Computed values

the aqueous cleavage of the Si-F bond of Si(OSiH3)3-F (a cluster model of fluorinated SiO2) by water (helped by H3PO4), 3 further explicit waters, etchant at 1 mol/L, associative path | ωB97M-V/SMD//B3LYP-D4 (remark: this method missed its lab check) | electronic energy of the adduct intermediate IM2 with respect to the separated reactants: -7.4 kJ mol⁻¹